- 5-atom rhenium nucleus on the clean MgO(100) surface, lowest-energy non-flat-lying structure: r2SCAN+rVV10 minimum Re–Re distance within the cluster 2.19 Å, shortest interatomic distance to O in the surface 2.03 Å, cluster net charge from Bader analysis -0.50 e, net Hirshfeld spin moment of the cluster 2.3 μ_B, adhesion energy relative to the free cluster frozen in its supported geometry (positive = bound) 5.67 eV
- MgZnSe$_2$ in P$\bar{4}$m2, interstitial O atom (O$_\text{i}$), ordered alloy: hybrid DFT (HSE06) O–Se nearest-neighbour bond length for charge +1 1.76 Å, O–Se nearest-neighbour bond length for charge 0 1.83 Å, O–Mg nearest-neighbour bond length for charge -2 1.96 Å
- bare Mo(110), band of the bend of CH bonded to two C and two Mo (mixed with the bend of CH bonded to two C and Mo; the 2nd highest in wavenumber of 5 such; 2 modes per cell) at the reacting site after the step C5H5* → C5H4* + H* (earlier: Cp is adsorbed alone), 1.1 nm² cell: r2SCAN+rVV10 (remark: such values missed their lab check in r2SCAN+rVV10; the product may have lower forms) mean harmonic wavenumber weighted by IR intensity 1054 1/cm
- CH$_3$I* → CH$_3$* + I* on the Si-terminated Mo$_5$Si$_3$(110) surface: r2SCAN+rVV10//rev-vdW-DF2 (remark: not checked against measurements) reaction energy at infinite separation of the adsorbed species -1.69 eV
- the reactant complex of the gas-phase ligand exchange MoO2(acac)2 + BH3 → MoH(O)2(acac) + BH2OC(CH3)(CHC(CH3)(O)), singlet; acac: acetylacetonate: ωB97X-D3(BJ) B-O internuclear distance for the bond formed in going from reactants to products 3.26 Å, Mayer bond order (MBO) of the B–O bond created during the reaction 0.00
- ferroelectric orthorhombic HfO$_2$, Si–Y complex (SiHf–YHf), charge -1, C1 symmetry, local vibrational mode: the 2nd highest of 3: DFT (r2SCAN) (remark: its lab check passed, but had no case like this; may lie within the host's longitudinal optical band) Δω$_{harm}$ (²⁸Si→³⁰Si at defect Si) -5.5 1/cm
- cyclo[C(C(CH)(CH$_3$))CHCHC(CH$_3$)(O)CHCH]* → cyclo[C(C(CH)(CH$_3$))CCHC(CH$_3$)(O)CHCH]* + H* on Ru(10$\bar{1}$1): RPBE//rev-vdW-DF2 (remark: not checked against measurements) reaction energy at infinite separation of the adsorbed species -0.39 eV
- the reaction SiN(CH3)2* → N(CH3)2* + Si* on Sc/Si-terminated ScSi(010) (axes c < a < b): RPBE//rev-vdW-DF2 E$_a$ from the adsorbed reactant 0.22 eV
- 4H-SiC in P63mc, F on C's site next to Ge on Si's site, 4H polytype, charge 0, spin 1/2, on the hexagonal site of Si and the quasi-cubic site of C, about C1 symmetry, nucleus: C with 4 Si at 1.87 to 1.90 Å, 4.41 Å from the atom with the most spin: PBEsol on HSE06 geometries ¹³C Fermi contact term a 33.4 MHz, ¹³C anisotropic hyperfine parameter b (A∥ = a + 2b) 1.38 MHz, net spin within the atom's Voronoi cell 0.018 electrons
- the aqueous cleavage of the Ti-O bond of TiF3-OTi(OH)3 (a cluster model of TiO2) by HF, 3 further explicit waters, etchant at 1 mol/L, a path on which the metal first binds the new group: ωB97M-V/SMD//B3LYP-D4 (remark: this method missed its lab check; includes the metal's uptake of water; the metal may hold too few waters; forms with a further bridge, which can be much lower, were left out) electronic complexation energy (reactant complex minus separated reactants) -103.1 kJ/mol, electronic energy ΔE of transition state 1 (hydrogen transfer and Ti–F bond formation) referenced to the free reactants -80.1 kJ/mol, E$_{el}$(INT1, bond intact, new non-water group on the metal) − E$_{el}$(separated reactants) -152.2 kJ/mol, electronic energy of the second transition state (hydrogen transfer) with respect to the isolated reactants -92.1 kJ/mol, electronic energy of the second intermediate (bond intact, new non-water ligand on the metal) relative to separated reactants -135.8 kJ/mol, electronic energy of the third saddle point (Ti-O breaking) relative to the separated-reactant limit -96.6 kJ/mol
- β-Si$_3$N$_4$(0001) functionalized with NH$_2$ at 6.0/nm² and NH at 6.0/nm², band of the rock of NH2 bonded to Si (mixed with the Si-N stretch of NH2 bonded to Si; motion of the slab's own bonds; the higher in wavenumber of 2 such; 5 modes per cell) at the reacting site before the step N-MoF5* + NH3 → N-MoF4(NH2)* + HF (earlier: MoF6 binds at N-H and loses F as HF; one surface proton had also moved), 1.5 nm² surface cell: r2SCAN+rVV10 (remark: such values missed their lab check in r2SCAN+rVV10) ω$_{harm}$ (lowest mode of the band) 848 1/cm, ν̃_harm of the band's highest-wavenumber component 913 1/cm, ω$_{harm}$ for an E-field along the surface normal 894 1/cm, IR frequency in the harmonic approximation, with the E-field along the surface 868 1/cm
- alpha-quartz SiO$_2$ in P3$_2$21, Mg–Na complex (Mg$_\text{Si}$–Na$_\text{i}$), charge 0, spin 1/2, about C1 symmetry, nucleus: Na with 6 O at 2.19 to 2.46 Å, part of the defect, 2.46 Å from the atom with the most spin: DD-PBE0 on HSE06 geometries ²³Na nuclear quadrupole coupling constant -5.71 MHz, net spin within the atom's Voronoi cell -0.004 electrons
- N$_2$O(ads) on Rh(111) with an initial acetylacetonate coverage of 1.9 per nm², 1.57 nm² cell, acac: acetylacetonate: optB88-vdW//rev-vdW-DF2 (remark: the same calculation in rev-vdW-DF2 missed its lab check on clean surfaces) adsorption energy E$_{ads}$ (negative = bound) -0.73 eV
- surface reaction Pt(CH$_2$CHCH$_2$)$_2$(ads) + O(ads) → Pt(CH$_2$CHCH$_2$)(CH$_2$CHCH)(ads) + OH(ads) on Pt(111): optB88-vdW//rev-vdW-DF2 (remark: this method puts whole depositions too far uphill) reaction energy at infinite separation of the adsorbed species 0.09 eV
- Ni$_3$Al in Pm$\bar{3}$m, L1_2 structure, uniaxial tension along [100], all other stress components relaxed: DFT (PBEsol) (remark: past the first instability in PBEsol) lowest phonon frequency at 12.5% tensile strain (small-supercell wavevectors, translational modes excluded, negative if imaginary) 1.38 THz, lowest phonon frequency at 20% tensile strain (small-supercell wavevectors, translational modes excluded, negative if imaginary) -2.27 THz, lowest phonon frequency at 30% tensile strain (small-supercell wavevectors, translational modes excluded, negative if imaginary) -4.16 THz
- amorphous InGaZnO$_4$ with a surface OH density of 6.9 nm⁻², band of the Ga-O stretch of OH bonded to Ga (the higher in wavenumber of 2 such; one mode per cell) at the reacting site before the step O-H* + TiCl4 → O-TiCl3* + HCl, 1.2 nm² surface cell: r2SCAN+rVV10 (remark: one small patch, and a learned potential made the glass) ⟨d⟩ of the stretching bonds 1.789 Å, interatomic force constant along the bond axis, from the Cartesian Hessian 19.8 eV/Å²
- F-for-O substitution in amorphous Ga-Zn oxide with 1 Ga to every 2 Zn, defect charge +1, fluoride anion with Ga–F and Zn–F bonds of 1.85 and 2.07 Å, respectively: DFT (r2SCAN) (remark: a learned potential made the glass) highest harmonic frequency from a partial Hessian of the defect atoms only 473 1/cm, Bader effective charge of that F -0.79 e
- the reactant complex of the gas-phase oxidative addition RhCl(CO) + Cl2 → RhCl3(CO), triplet: ωB97M-V//ωB97X-D3(BJ) (remark: not checked against measurements) enthalpy relative to the separated reactants at 298 K -29.7 kJ/mol
- gaseous SbH2(OSiMe3), name: dihydrido(trimethylsiloxo)antimony: binary-encounter-Bethe (BEB) theory on Hartree-Fock orbitals with an ωB97M-V threshold (remark: not checked against measurements) electron ionization (EI) cross-section peak energy 70 eV
- amorphous oxide with a metal composition of In:Ga:Zn = 2:1:2, H atom (of a hydroxyl; nearest O at 0.987 and 1.78 Å; its O has Zn at 1.94 Å (which has 4 O), In at 2.06 Å (5 O)) at interstitial H (charge +1; as a hydroxyl; nearest metals Zn at 2.5 Å, In at 2.7 Å, Zn at 2.7 Å, In at 2.8 Å and In at 3.5 Å): LAK on r2SCAN geometries (remark: such values missed their lab check, which had only other elements; a learned potential made the glass; includes a lasting rearrangement of the glass) C_Q (e²qQ/h) of ²H 0.224 MHz, quadrupolar asymmetry parameter η$_Q$ 0.09
- Al2O3 on Al0.25Ga0.75N(0001), N dangling bond (backed by three Ga) (charge -1; 1.0 Å into the Al0.25Ga0.75N from the interface at the N face (000-1) of Al0.25Ga0.75N; nearest its centre are N at 0.0 Å, Ga at 1.9 Å and Ga at 1.9 Å) in a stack: PBEsol on HSE06 geometries (remark: atoms' shifts narrowly missed their lab check; one small model of the interface; the glass has partly ordered) defect-induced O 1s BE shift in the initial-state approximation (one atom, 3.5 Å from the defect center) -0.38 eV, defect-induced O 1s BE shift in the initial-state approximation (one atom, 3.6 Å from the defect center) -0.41 eV
- Ge, Sb-vacancy complex (SbGe–VGe), lattice parameters fixed at measured values, defect charge -2, total spin 1/2, approximate point group Cs: r2SCAN on HSE06 geometries (remark: probably depends on the cell's size) spin population summed over all Ge atoms 1.00 electrons, spin population summed over all Sb atoms 0.00 electrons
- gas-phase ion-pair formation e⁻ + MoO2Cl(NMe2) → MoO2(NMe2)⁺ + Cl⁻ + e⁻: CCSD(T)//ωB97X-D3(BJ) (remark: not checked against measurements; some of this molecule's thresholds have a large triples correction) 0 K thermochemical threshold energy 8.71 eV
- indium zinc oxide (amorphous, 2 In per 1 Zn), O atom (bonded to 4 In; 2.79 Å from the defect) at an O vacancy holding two H (charge +2; as one H on metal and a hydroxyl; the missing O was bonded to 4 In; nearest metals In at 2.1 Å, In at 2.3 Å, In at 2.3 Å, In at 2.7 Å and Zn at 3.7 Å): HSE06 on r2SCAN geometries (remark: such values missed their lab check; a learned potential made the glass) C_Q(¹⁷O) 3.35 MHz